Calculated properties

When BeCl2 (No. 225) is calculated with rev-vdW-DF2, the energy difference ΔE with respect to the Ibam phase is 1044 meV per atom.
When HP3-SiS2 is calculated with r2SCAN+D3(BJ) (remark: doubtful: it includes the strain energy of another functional's geometry), the energy difference ΔE with respect to the Ibam phase is 0.270 meV per atom.